Calculated properties

[r2SCAN] orthorhombic KLi2F3 (space group Immm) (remark: the crystal is unstable): oxidation limit against Li = 6.00 V, reduction limit against Li = 0.55 V
[r2SCAN] monoclinic lithium hafnate (Li2HfO3) (space group C2/c): oxidation limit against Li = 3.32 V, reduction limit against Li = 0.16 V, capacity for Li of the first step of oxidation = 223 mAh/g, capacity for Li of the first step of reduction = 61 mAh/g